Computed values

LAK on r2SCAN geometries gives an O atom (bonded to 1 Ga and 2 Zn; 3.57 Å from the defect) at an O vacancy holding two H (charge +2; as one H on metal and a hydroxyl; the missing O was bonded to 2 Ga and 1 Zn; nearest metals Ga at 1.8 Å, Ga at 1.9 Å, Zn at 2.6 Å, Zn at 3.2 Å and Ga at 3.4 Å) in amorphous indium gallium zinc oxide with an atomic ratio of In:Ga:Zn = 1:3:6 (remark: such values missed their lab check; a learned potential made the glass) a ¹⁷O QCC (C_Q) of 4.08 MHz.